DFT results

PBEsol run on 413 MAX phase Ti4AlN3, under biaxial strain of +1% in the (0001) plane finished: strain-induced change in total energy = 3.186 meV/atom, mean in-plane stress (negative in compression) = 4.673 GPa
PBE run on Na2Al2SiPb (P4mm) finished: density ρ = 3.886 g/cm³, ⟨dNN⟩ = 2.851 Å, cell parameter a = 4.289 Å, lattice parameter c = 7.787 Å, mean bond length between the Pb site and its 4 nearest neighbours = 2.895 Å
PBE run on ScInGa2O6 (R3), +1.5% (0001) biaxial strain, out-of-plane dimension fixed finished: strain-induced change in total energy = 6.450 meV/atom, mean in-plane stress (negative in compression) = 6.299 GPa
PET-OMat-S (machine-learned potential) run on Co10Pd5Ni (Pm) finished: volume per atom = 12.4 Å^3/atom